Computed values

diamond cubic Si, hydrogen in an interstitial position next to carbon in an interstitial position, net spin 1 μB at charge 0 and 0 μB at charge -1 by HSE06 (remark: such values missed their lab check) → emission width at 0 K (hole capture at charge -1) 0.14 eV
reaction cyclo[CH(SiH3)CHCHCHCH]* → cyclo[CH(SiH2)CHCHCHCH]* + H* on Si-terminated C49-TiSi2(021) (axes a < c < b) by rev-vdW-DF2 (remark: not checked against measurements) → reaction energy (each species adsorbed separately) -0.05 eV
single manganese adatom on suspended monolayer WS2 (1H polytype) without defects, at the transition state for passing through by r²SCAN+rVV10 → deformation energy of the sheet 4.28 eV
one Hf adatom on free-standing monolayer 1H-MoS2 with a 21.8° pentagon-heptagon tilt boundary containing S-S bonds, where it lands by r²SCAN+rVV10 (remark: this method missed its lab check) → distance from the sheet's mid-plane 0.01 Å
4H-SiC, hydrogen in an interstitial position next to phosphorus incorporated on the silicon sublattice, on the hexagonal site of Si, net spin 1 μB at charge +1 and 0 μB at charge 0, in a metastable form at charge +1 by r²SCAN (remark: one charge is never the lowest (negative U); the carrier changes its orbital on the way; such barriers missed their lab check, and real ones can be far lower) → classical capture barrier from the configuration-coordinate curves (electron capture at charge +1) 1.89 eV, Marcus capture barrier (electron capture at charge +1) 1.04 eV, classical capture barrier from the configuration-coordinate curves (hole capture at charge 0) 0.07 eV, Marcus capture barrier (hole capture at charge 0) 0.05 eV
In4NiLa in Cmcm, r2SCAN structure, axes a < c < b by HSE06 + Boltzmann transport with a constant mean free path (remark: the same calculation in r2SCAN missed its lab check) → apparent carrier density from the size of the mean Hall coefficient at 295 K 1.95 ×10²² cm⁻³, Hall mobility at 295 K per nm of mean free path 1.60 cm²/(V s)
the reaction RuCl2(CO)* → RuCl2* + CO* on Al-terminated RuAl(100) by optB88-vdW//rev-vdW-DF2 (remark: the same calculation in rev-vdW-DF2 missed its lab check; the saddle has no imaginary mode on a rigid slab) → activation barrier from the adsorbed reactant 2.04 eV
2H-MoS2 in P63/mmc, Nb on Mo's site next to interstitial H, 2H polytype, at the measured lattice, charge 0, Cs symmetry, local vibrational mode: the highest of 3, mainly a stretch of S-H by r²SCAN (remark: the structure may be metastable in r2SCAN) → isotope shift of the harmonic wavenumber (D in place of the defect's H) -701.9 cm-1, harmonic H/D wavenumber ratio (D in place of the defect's H) 1.392, isotope shift of the harmonic wavenumber (³⁴S in place of ³²S at an S 1.36 Å from the defect's H) -2.2 cm-1
gas-phase ion-pair dissociation e⁻ + SeO2(OH) → SeO(OH)⁺ + O⁻ + e⁻ by r²SCAN-D4//ωB97X-D3(BJ) (remark: not checked against measurements) → thermochemical threshold energy at 0 K 10.35 eV
amorphous Ga-Zn-O with Ga:Zn = 1:2, O atom (bonded to 3 Ga at 1.84 to 2.00 Å), defect-free, quenched sample 1 by r²SCAN with semicore states (remark: such values missed their lab check; a learned potential made the glass) → quadrupole coupling C_Q of ¹⁷O 4.79 MHz
slab model of the monoclinic HfO2 (001) surface (P21/c, free-standing, 6 cation layers), with 1 × (O added as a peroxide) on each face per 26 Å² cell by r²SCAN+rVV10 (remark: not checked against measurements; the k-mesh can miss a band edge) → ionisation energy (mean of both faces) 7.28 eV, electron affinity (mean of both faces) 3.64 eV, calculated band gap (counting any surface states) 3.64 eV
gaseous BF2Cl, name: chlorodifluoroborane by binary-encounter-Bethe (BEB) theory on Hartree-Fock orbitals with an ωB97M-V threshold (remark: not checked against measurements) → total electron-impact ionization cross section at 15 eV 0.254 Å², total electron-impact ionization cross section at 20 eV 1.13 Å², total electron-impact ionization cross section at 30 eV 3.04 Å², total electron-impact ionization cross section at 50 eV 5.03 Å², total electron-impact ionization cross section at 70 eV 5.74 Å², total electron-impact ionization cross section at 100 eV 5.94 Å²
gaseous Si(O)H⁺, singlet, rearranged, cation of: hydridooxosilicon by ωB97X-D3(BJ) → Si-O distance 1.540 Å, Si-H distance 2.504 Å, H-Si-O angle 0 degrees
SiO2/Si(001) (model 2), O atom (bonded to 2 Si at 1.62 to 1.63 Å with an angle of 139°; 3.3 Å from the defect's centre; 1.6 Å into the amorphous SiO2 from the interface) at a Si dangling bond (backed by three Si, a centre of the Pb family) (charge 0; spin moment 1 μB; 1.3 Å into the Si from the interface) in a stack by PBEsol ΔSCF on HSE06 geometries (remark: atoms' shifts narrowly missed their lab check; one small model of the interface) → initial-state part of the O 1s shift (relative to the mean line inside the amorphous SiO2 without the defect) 0.21 eV, final-state (screening) part of the O 1s shift (relative to the mean line inside the amorphous SiO2 without the defect) -0.90 eV
quartz (SiO2) in P3221, boron in an interstitial position, charge +2, spin 1/2, about C1 symmetry, nucleus: O with 1 B at 1.52 Å and 2 Si at 1.70 to 1.75 Å, 1.52 Å from the atom with the most spin by HSE06 (remark: this charge is never the stable one) → principal ¹⁷O hyperfine value (smallest in size) -37.2 MHz, principal ¹⁷O hyperfine value (middle in size) -38.4 MHz, principal ¹⁷O hyperfine value (largest in size) -62.2 MHz, core-polarization part of the isotropic ¹⁷O hyperfine coupling 4.94 MHz
Ru(EtCp)2 adsorbed on fluorinated monoclinic ZrO2(-111), with 18.0 F per nm², coverage 0.75 per nm², intact by r²SCAN+rVV10 (remark: the surface is metastable, as it has a lower form) → net Bader charge on the adsorbate 0.07 e, vacuum level shift on adsorption -0.42 eV
amorphous In-Ga-Zn oxide (In:Ga:Zn = 4:2:3), nearest metal to an H on metal at an O vacancy holding one H (charge +1) by HSE06 on r²SCAN geometries (remark: such values missed their lab check, which had only other elements; a learned potential made the glass) → size of the quadrupole coupling C_Q of ¹¹⁵In (mean over 7 sites where that is In) 202 MHz, size of the quadrupole coupling C_Q of ¹¹⁵In (lowest of 7 sites where that is In) 159 MHz, size of the quadrupole coupling C_Q of ¹¹⁵In (highest of 7 sites where that is In) 257 MHz, scatter (1σ) of the size of the quadrupole coupling C_Q of ¹¹⁵In (over 7 sites where that is In) 42 MHz, size of the quadrupole coupling C_Q of ¹¹⁵In (mean over the 4 sites where it's bonded to 4 O and 1 H) 204 MHz, size of the quadrupole coupling C_Q of ¹¹⁵In (mean over the 3 sites where it's bonded to 5 O and 1 H) 200 MHz
anatase TiO2 with 1 Sn for Ti in 8 formula units, (001) film at 0% biaxial strain, space group P-42m, the ideal anatase cell's axes a ≤ b by r²SCAN+rVV10 (remark: this method missed its lab check; r2SCAN+rVV10 missed a lab check of how strain shifts anatase's soft mode) → soft-mode frequency along a 127 cm-1, soft-mode frequency along b 127 cm-1, soft-mode frequency along c 309 cm-1, soft-mode share of the ionic permittivity along a 0.15, soft-mode share of the ionic permittivity along b 0.15, soft-mode share of the ionic permittivity along c 0.37
Sn-O hydrolysis step in acidic wet etching of SnO2 (modeled by the Sn(OH)3-OSn(OH)3 cluster) with aqueous H3O⁺, 4 further explicit waters, etchant at 1 mol/L, hydrolysis by ωB97M-V/SMD//B3LYP-D4 (remark: this method missed its lab check; includes the metal's uptake of water; the metal may hold too few waters; forms with a further bridge, which can be much lower, were left out) → electronic energy of the reactant complex relative to the separated reactants -168.5 kJ/mol, electronic energy of the transition state relative to the separated reactants (Sn-O breaks) -128.0 kJ/mol, electronic energy of the product complex relative to the separated reactants -153.6 kJ/mol
gaseous B(SH), name: (sulfanyl)boron by ωB97M-V//ωB97X-D3(BJ) → B 2s share of the orbital emptied by vertical ionization 50 %, B 2p share of the orbital emptied by vertical ionization 28 %, S 3p share of the orbital emptied by vertical ionization 16 %, share of the orbital emptied by vertical ionization that lies outside the free atoms' occupied shells 5 %, root-mean-square radius of the orbital emptied by vertical ionization 1.5 Å
bare CoSi2(111) slab whose topmost trilayer is Si–Co–Si, surface Co atom (bonded to 7 Si, and to As of the adsorbate; 0.4 Å below the adsorbate-free surface's top heavy atom) beside intact adsorbed AsH3, coverage 0.91 per nm² by r²SCAN+rVV10 → shortest bond length Co-Si 2.30 Å, longest bond length Co-Si 2.48 Å, bond length Co-As (to the adsorbate) 2.29 Å
W(110), with half a layer of O in threefold hollows (2×1), reaction HfCl4 → HfCl3* + Cl*, 1.13 nm² cell, gas at 10 Pa by transition-state theory on r²SCAN+rVV10 (remark: this method missed its lab check on sticking probabilities; no saddle was found; the product can fall back, so it assumes a further step that takes 1 s) → log10 of the net rate per site in s⁻¹, ignoring competing reactions (150 °C) 4.2, log10 of the net rate per site in s⁻¹, ignoring competing reactions (250 °C) 4.1, log10 of the net rate per site in s⁻¹, ignoring competing reactions (350 °C) 4.0, log10 of the net rate per site in s⁻¹, ignoring competing reactions (450 °C) 2.4
H3PO4-mediated Si–N bond scission in aqueous solution at a SiF-NH vertex of the Si4(NH)6 cage (silicon nitride cluster model, H on the other vertices), 3 further explicit waters, etchant at 1 mol/L, associative path by ωB97M-V/C-PCM//B3LYP-D4 (remark: this method missed its lab check) → Gibbs energy of the reactant complex relative to the separated reactants (25 °C) 3.9 kJ/mol, Gibbs energy of the first transition state relative to the separated reactants (Si-O forms, 25 °C) 34.8 kJ/mol, Gibbs energy of the first intermediate relative to the separated reactants (adduct, 25 °C) -13.5 kJ/mol, Gibbs energy of the second intermediate relative to the separated reactants (adduct, 25 °C) -14.4 kJ/mol, Gibbs energy of the product complex relative to the separated reactants (25 °C) -130.1 kJ/mol
H-loss channel forming Co(CO)⁻ in DEA to gaseous CoH(CO) by r²SCAN-D4//ωB97X-D3(BJ) (remark: not checked against measurements) → thermochemical threshold energy at 0 K 1.97 eV
the gas-phase ligand exchange Al(CH3)2Cl + SiH3N(CH3)2 → Al(N(CH3)2)(CH3)Cl + SiH3CH3 by CCSD(T)//ωB97X-D3(BJ) (remark: not checked against measurements) → reaction enthalpy at 298 K -45.5 kJ/mol
F_O in a-In2O3, at an O site originally bonded to In at 2.12 Å, In at 2.15 Å, In at 2.17 Å, In at 2.47 Å, Fermi level at the conduction band minimum, against ½F2 and ½O2 by HSE06 (remark: a learned potential made the glass; not checked against measurements; one site in one model) → formation energy (charge +1) -1.61 eV
transfer of the cyclic CCH2CH2CHCHCH2CH2CH ligand from adsorbed Ru(cyclo[CCH2CH2CHCHCH2CH2CH])(CO)3 to the Ru(0001) surface, giving Ru(CO)3* and cyclo[CCH2CH2CHCHCH2CH2CH]* by harmonic transition-state theory on optB88-vdW//rev-vdW-DF2 (remark: the same calculation in rev-vdW-DF2 missed its lab check on barriers; the saddle is mainly another motion than the bond's breaking) → log10 of the backward rate constant in s⁻¹ (300 °C, per site at unit coverages) 9.5
the gas-phase dissociation CF3CH2OH⁻ (in loosely held pieces) → OCH2CF3 + H⁻, parent molecule: 2,2,2-trifluoroethanol by ωB97M-V//ωB97X-D3(BJ) (remark: not checked against measurements; the ion is at best metastable) → dissociation energy at 0 K 3.38 eV
amorphous InGaZnO4 of low density (4.75 g/cm³), O atom (bonded to 1 In, 1 Ga and 1 Zn; 3.99 Å from the defect) at an O vacancy (charge +2; the missing O was bonded to 1 In and 2 Ga; nearest metals In at 2.5 Å, Ga at 2.6 Å, Ga at 2.8 Å, Zn at 3.3 Å and Zn at 3.3 Å) by LAK on r²SCAN geometries (remark: such values missed their lab check; a learned potential made the glass) → quadrupole coupling C_Q of ¹⁷O 4.72 MHz
perovskite-type CaTiO3 in which yttrium replaces 3 of the calcium atoms and aluminum replaces 3 of the titanium atoms in 8 formula units, one quasi-random cell, stress-free, space group P1 by r²SCAN+rVV10 (remark: not checked against measurements) → effective coordination number of Y 7.6, largest displacement of Y from its ideal site 0.36 Å, mean bond length of Ti 1.946 Å, shortest bond of Ti 1.895 Å, effective coordination number of Ti 5.9, largest displacement of Ti from its ideal site 0.06 Å
wurtzite GaN in P63mc, iron in an interstitial position by r²SCAN → Bader charge of the Fe atom (defect charge +3) 1.30 e, Bader charge of the Fe atom (defect charge +2) 0.99 e, Bader charge of the Fe atom (defect charge +1) 0.68 e, Bader charge of the Fe atom (defect charge 0) 0.29 e
InP in F-43m, interstitial copper at a coherent (111) twin boundary, a rotation twin, charge +1, relative to its lowest site in the bulk on the polar fault's lower-energy side by HSE06 on r²SCAN geometries (VASP) (remark: not checked against measurements; uncertain by about 0.005 eV from the potential step across the fault) → site energy (1.3 Å from the fault's middle towards the cation face, beside 3 P) 0.019 eV